Computed values

1. Sr-Zn compound Sr₄Zn [I4/mmm, no. 139], +2.4% biaxial strain in the (100) plane: DFT-r2SCAN average volume per atom 46.6 A^3/atom
2. C₂H₆O₆ [P2₁/c, no. 14], at 6 GPa: r2SCAN+D3(BJ) (remark: doubtful) harmonic mean of the directional hole effective masses 1.488 m_0
3. Hf2ZrNbO8 [C2/m]: DFT-r2SCAN ΔE_f -3.53 eV per atom
4. montroydite (HgO) [Pnma, no. 62], -1.6% biaxial strain in the (010) plane: HSE06+D3 maximum first-shell bond length around mercury 2.030 angstrom, strain perpendicular to the (010) plane 1.690 %
5. V-Ni-Cu compound VNi₅Cu₂ [I4/mmm, no. 139]: OFR2 (remark: doubtful: it includes the strain energy of another functional's geometry) ΔE_f -0.12 eV per atom
6. Li6LaSc [P4/mmm], on the lattice of Mg6LaSc: WC average DOS within approximately ±0.2 eV of the Fermi level 1.372 states/eV per atom
7. Ba5Hf4O13 [I4/mmm], +2% uniaxial strain along [001], other dimensions held: DFT-r2SCAN electron effective mass m* 0.82 m_0
8. gadolinium indium oxide Gd₃InO [Pm3̄m, no. 221]: DFT-r2SCAN average DOS within approximately ±0.2 eV of the Fermi level 0.603 states/eV per atom, spin polarisation near the Fermi level 29.45 %, maximum local spin moment 6.997 μ_B
9. ordered Mg₀.₁₂₅Hg₀.₈₇₅S₀.₅Se₀.₅ [P3m1, no. 156], +2.4% biaxial strain in the (11-20) plane: DFT-r2SCAN strain energy E_s 6.804 meV per atom, mean in-plane stress σ_∥ (positive = tensile) 1.725 GPa
10. Mg4SeSTe2 [Aem2]: DFT-PBEsol mass per unit volume 3.382 g cm⁻³, average nearest-neighbor distance ⟨d_NN⟩ 2.557 angstrom, lattice parameter a 8.681 angstrom, unit-cell edge length b 8.660 angstrom, lattice parameter c 12.11 angstrom, ⟨d_NN⟩ (Mg site, 4-fold coordination) 2.651 angstrom
11. Ba2Ru3O8 [C2/m], -3.6% biaxial strain in the (001) plane, other dimensions held: DFT (LDA) average DOS within approximately ±0.4 eV of the Fermi level 0.647 states/eV per atom
12. Br₃F [Cmc2₁, no. 36], at 4 GPa: HSE06+BSE exciton binding energy (lowest direct state) 0.957 eV